Tl4O3, freestanding sheet, biaxially strained in plane by -1% | LDA | calculated band-gap energy: 0.89 eV